DFT results

1. clean distorted cubic-phase TaN(100), reaction RuCpEt(CO)2 → C9H9O2Ru* + H* (by C-H scission, with the H going to the surface's N; RuCpEt(CO)2 = dicarbonyl(cyclopentadienyl)(ethyl)ruthenium), 1.54 nm² periodic slab model: r²SCAN+rVV10 (remark: a structure isn't fully relaxed; the ideal slab's distortion is peculiar to this cell) d$_{TS}$(H–N) of the bond formed in the reaction 1.25 Å, d$_{TS}$(C–H) of the bond cleaved in the reaction 1.56 Å, lower bound on ν$_{imag}$ of the transition state 1285 1/cm